DFT results

Ge1 Hf1 (Fm-3m) | PBEsol+SOC | DOS within ~0.2 eV of E_F 0.221 states/eV per atom | mean magnitude of the group velocity on the Fermi surface 4.201 10⁵ m/s
ordered Mg₀.₇₅Cd₀.₂₅O (P4/nmm) | DD-RSH-CAM | calculated VBM–CBM gap 4.20 eV
Be1 Hg2 S5 Se1 Zn3 (Cm) | r2SCAN | electron band mass 0.15 m0
Hf1 Ni2 Sc3 (Fmm2) | LDA (remark: doubtful: it includes the strain energy of another functional's geometry) | ΔH_f -0.27 eV per atom
Al1 Ga2 Sb3 (P3m1) | HSE06 (remark: without LO-TO splitting) | top zone-centre optical mode 332 cm^-1
ordered HgSe₀.₈Te₀.₂ (R3m), uniaxial [0001] strain of +1.2% | SevenNet-0 (machine-learned potential) | volume per atom 32.1 A^3/atom
Ge1 Hf2 O8 Zr1 (I-4) | r2SCAN (remark: without LO-TO splitting) | top zone-centre optical mode 769 cm^-1
SrGeF6 (R-3m) | PBEsol+U | calculated VBM–CBM gap 5.62 eV
Al2 Ga1 P2 Sb1 (I-4m2) | PET-MAD-S 1.6 (machine-learned potential) | ΔH_f -0.44 eV per atom
Mg1 Pb3 S5 Sn1 (R3m), uniaxial strain ∥ [0001]: -3.6%, transverse dimensions constant | PBEsol | E(ε) − E(0) 9.449 meV per atom | uniaxial stress (tension positive) -3.583 GPa
BaWS4 (I41/amd) | PET-MAD-S 1.6 (machine-learned potential) | volume per atom 32.2 A^3/atom
Ti2Sn (I4/mmm), +2.4% shear strain between [001] and [100] | HSE06 | DOS within ~0.2 eV of E_F 0.772 states/eV per atom | mean magnitude of the group velocity on the Fermi surface 2.243 10⁵ m/s | E(ε) − E(0) 2.942 meV per atom | shear stress τ 2.206 GPa
Be1 Mg1 Se2 (P-4m2) | WC | hole effective mass m_h* harmonically averaged over directions 0.446 m0
Al2 F8 Mg1 (C2/m) | vdW-DF2 | volume per atom 14.8 A^3/atom
N1 P1 Sc2 (R-3m) | r2SCAN | intrinsic resistivity at 300 K 25.4 μΩ·cm
MgSbTe2Br (C2/m) | HSE06 | softest optical mode frequency at q = 0 (negative if unstable) 37.54 cm^-1